LDA predicts that Sn2Bi2Te4S in Cm, No. 8 (remark: doubtful: the cell and its end members may not have kept one structure) has an energy of mixing ΔE_mix (reference states: Sn2Bi2Te5 and Sn2Bi2S5, both in space group Cm) of 26.76 meV per atom.